* amorphous indium gallium oxide with an atomic In:Ga ratio of 2:1, In atom (bonded to 5 O; 3.59 Å from the defect) at an O vacancy (charge 0; the missing O was bonded to 2 In and 1 Ga; nearest metals In at 1.9 Å, In at 2.1 Å, Ga at 2.2 Å, In at 3.6 Å and In at 3.6 Å): HSE06 on r²SCAN geometries (remark: such values missed their lab check, which had only other elements; a learned potential made the glass; it may ionize in a larger cell) quadrupole coupling C_Q of ¹¹⁵In -278 MHz